Simulation summary

Compound & System & Functional & Remark & Segregation-induced change in ideal GB tensile strength relative to the clean GB [%] \\
\hline
Mo substituting for Cu at the Σ5 (310)[001] symmetric tilt grain boundary in fcc Cu & one Mo atom per 0.20 nm² of boundary, pulled along its normal at 0 K with the lateral lattice held, 40-site bicrystal 3.6 Å across at its narrowest with boundaries 12 Å apart & RPBE & not checked against measurements & 30.4 \\